zinc-blende gallium arsenide, defect pair of an O substitutional on As and a Sn substitutional on Ga, charge 0 by r2SCAN (remark: such values missed their lab check, which had only other elements; one k-point can split like atoms by about 0.3 eV) -> mean initial-state Ga 2p binding energy shift of 3 atoms at 2.5 Å from the defect centre, relative to the pristine crystal 0.51 eV, mean initial-state Ga 2p binding energy shift of 3 atoms at 5.7 Å from the defect centre, relative to the pristine crystal -0.10 eV
zinc-blende GaP (F-43m), O on P's site next to O on P's site, charge +2 by r2SCAN (remark: such values missed their lab check, which had only other elements; one k-point can split like atoms by about 0.3 eV) -> initial-state Ga 2p core-level shift ΔE_B with respect to the perfect crystal for the atom at 1.2 Å from the defect centre 1.56 eV, mean initial-state Ga 2p binding energy shift of 4 atoms at 2.7 Å from the defect centre, relative to the pristine crystal 1.02 eV, mean initial-state P 2p binding energy shift of 2 atoms at 3.1 Å from the defect centre, relative to the pristine crystal 0.41 eV, mean initial-state P 2p binding energy shift of 2 atoms at 3.4 Å from the defect centre, relative to the pristine crystal 0.63 eV, mean initial-state P 2p binding energy shift of 3 atoms at 4.2 Å from the defect centre, relative to the pristine crystal 0.48 eV, mean initial-state Ga 2p binding energy shift of 2 atoms at 4.6 Å from the defect centre, relative to the pristine crystal 1.21 eV
wurtzite gallium nitride (P6_3mc, hexagonal), defect pair of a B substitutional on Ga and a Li substitutional on Ga, charge -2 by r2SCAN (remark: such values missed their lab check, which had only other elements) -> initial-state ΔE_B(Ga 2p) w.r.t. perfect crystal (avg. of 2 atoms at r = 2.6 Å from defect center, lower-valued of 2 site types at this r) -0.89 eV, initial-state Ga 2p core-level binding energy shift relative to the pristine crystal, averaged over 2 atoms at 2.6 Å from the defect center (higher value of 2 inequivalent site types at that distance) -0.80 eV, initial-state ΔE_B(Ga 2p) w.r.t. perfect crystal (avg. of 2 atoms at r = 3.5 Å from defect center, lower-valued of 2 site types at this r) -0.95 eV, initial-state Ga 2p core-level binding energy shift relative to the pristine crystal for an atom 3.5 Å from the defect center (higher value of 2 inequivalent site types at that distance) -0.55 eV, mean initial-state Ga 2p binding energy shift of 2 atoms at 4.1 Å from the defect centre, relative to the pristine crystal -0.48 eV, mean initial-state Ga 2p binding energy shift of 2 atoms at 4.2 Å from the defect centre, relative to the pristine crystal -0.93 eV
β-gallium oxide, defect pair of an In substitutional on Ga and a Ti substitutional on Ga, charge +1, on the Ga site with 6 O at 1.94 to 2.07 Å by r2SCAN (remark: such values missed their lab check, which had only other elements) -> initial-state Ga 2p core-level shift ΔE_B with respect to the perfect crystal for the atom at 3.0 Å from the defect centre 0.55 eV, initial-state Ga 2p core-level shift ΔE_B with respect to the perfect crystal for the atom at 4.1 Å from the defect centre 0.35 eV, initial-state Ga 2p core-level shift ΔE_B with respect to the perfect crystal for the atom at 4.2 Å from the defect centre 0.28 eV, initial-state Ga 2p BE shift vs. pristine bulk (one atom at 4.3 Å from the defect center, lower-valued of 2 distinct environments there) 0.46 eV, initial-state Ga 2p core-level binding energy shift relative to the pristine crystal for an atom 4.3 Å from the defect center (higher value of 2 inequivalent site types at that distance) 0.54 eV, initial-state Ga 2p BE shift vs. pristine bulk (one atom at 4.6 Å from the defect center, lower-valued of 2 distinct environments there) 0.20 eV